Computed values

When La4SiTe3 in P2/c is calculated with r2SCAN+rVV10, the EF-referenced center of mass of the occupied Te 5s partial DOS is -11.99 eV, the n(Te 5p) per atom summed over filled states is 4.4 and the EF-referenced center of mass of the occupied Te 5p partial DOS is -3.72 eV.
We ran DFT-r2SCAN on Ba6InMg5 in Immm and found that its average volume per atom is 41.2 Å3/atom.
We ran DFT-r2SCAN on B4CrTi in P6/mmm and found that its shortest B–B bond length is 1.74 angstrom, its distance between the nearest chromium and boron atoms is 2.30 angstrom and its distance between the nearest titanium and boron atoms is 2.37 angstrom.
We ran DFT-r2SCAN on Pt7Sr2 in R-3m and found that its average interband ε₂ between 800 and 2500 nm is 46.